Computed values

MACE-MPA-0 (machine-learned potential) predicts that Au_Ag in LaPt4Ag (F-43m) (substitution level 1/4) has a substitution energy of -0.05 eV.
rVV10 gives Cd substituting for In in HgInCl (I4/mmm) (1 in 10) a substitution energy of 0.68 eV.
r2SCAN+D4 gives Br substituting for F (next to 1 Ga) in MgAg2GaF7 (Imma) (1 in 28) a substitution energy of 2.10 eV.
HSE06 hybrid DFT predicts that Hg substituting for In in In4AlAs5 (I-4) (1 in 16) has a substitution energy of 1.58 eV.
PET-OMAD-S (machine-learned potential) predicts that In_Zn (5-fold site) in BaPtZn3 (I4mm) (substitution level 1/15) has a substitution energy of -0.13 eV.
r2SCAN meta-GGA predicts that P_C in Nb4AuSiC2 (P-6m2) (substitution level 1/8) has a substitution energy of 0.93 eV.
r2SCAN meta-GGA gives Nb_Ti in Ti2VMo2 (R-3m) (substitution level 1/14) a substitution energy of 0.02 eV.
HSE06 hybrid DFT predicts that Si_Ge (site 2 of 2) in SrGe3 (I4/mmm) (substitution level 1/24) has a substitution energy of 0.28 eV.
MACE-MPA-0 (machine-learned potential) predicts that Ti_Zr (4-fold site) in Zr3GeO8 (I-42m) (substitution level 1/6) has a substitution energy of 1.23 eV.
HSE06+D3(BJ) gives C substituting for Se (site 1 of 3) in HfSe3 (P21/m) (1 in 24) a substitution energy of 4.26 eV.
r2SCAN meta-GGA predicts that P_S (site 3 of 3) in ZrSn2S3Se3 (P3m1) (substitution level 1/12) (remark: doubtful: it includes the strain energy of another functional's geometry) has a substitution energy of 2.09 eV.
r2SCAN meta-GGA gives Tl substituting for Sn (next to 1 Ge and 3 Sn) in Sn5Ge4Si3 (Cm) (1 in 15) a substitution energy of 0.72 eV.
DFT (PBEsol) gives Ni substituting for Co in CoAl11 (P-3m1) (1 in 4) a substitution energy of -0.22 eV.
rev-vdW-DF2 predicts that Ge_Ga (site 2 of 2) in Ga4Al3Sb7 (R3) (substitution level 1/8) (remark: doubtful: it includes the strain energy of another functional's geometry) has a substitution energy of 1.00 eV.
r2SCAN+rVV10 predicts that N_O (4-fold site) in BaCoSe2O8 (R-3) (substitution level 1/24) (remark: doubtful: it includes the strain energy of another functional's geometry) has a substitution energy of 4.74 eV.
vdW-DF gives Nb_V in VMoPtNi (Pmmm) (substitution level 1/8) (remark: doubtful: it includes the strain energy of another functional's geometry) a substitution energy of -0.04 eV.